formula & case & functional & remark & Ead (negative = bound) [eV] \\
\hline
CH3 adsorbed on the MeCp-precovered Rh(211) surface (1.7 MeCp/nm²) & cell cross-section 1.78 nm^2 & RPBE//rev-vdW-DF2 & the same calculation in rev-vdW-DF2 missed its lab check on clean surfaces; the layer has a lower arrangement that the search missed & -2.01 \\